Calculated properties

## In-Ga-Zn oxide (amorphous, 2:3:1 metal atomic ratio), Ga atom (neighbours O at 1.80, 1.87, 1.87 and 1.88 Å; nearest metal Ga at 3.15 Å; 2.41 Å from the defect) at interstitial H (charge +1; as a hydroxyl; nearest metals Zn at 2.3 Å, Zn at 2.4 Å, Ga at 2.4 Å, Ga at 2.5 Å and In at 3.0 Å)
DFT (r2SCAN) results
remark: not checked against measurements; a learned potential made the glass; without the cell's charged background, about 0.2 eV higher per unit of positive charge; with the core hole its sign may differ
initial-state Ga 1s core-level binding energy shift relative to the Ga average in the defect-free film: 0.38 eV
initial-state ΔBE(Ga 1s) vs. the same atom without the defect: 0.37 eV